Simulation summary

Formula	Space group	System	Functional	Remark	Surface energy [J/m²]
Cd16PdTe16	R3m	(11-23) surface	r²SCAN	-	0.4
PdSn4	P3121	(10-10) surface	r²SCAN	-	0.5
Li3Ti3Nb5Co8Si8	Amm2	(102) surface, no spin	r²SCAN	may be polar	2.2
hexagonal Ca₂CuSi₃(202̄1)	#191	-	r²SCAN	-	1.1